GdFeO3-type O$_3$TiY, bands: r2scan, kelvin: 600 by r2SCAN+DMFT on the frontier bands at 600 K, paramagnetic => paramagnetic gap from DMFT on the frontier bands 1.8 eV, screened local moment along a single axis in paramagnetic frontier-band DMFT 1 μB [lab value: O3TiY (Pnma): band gap = 1.0 eV (Mott gap, approximate)]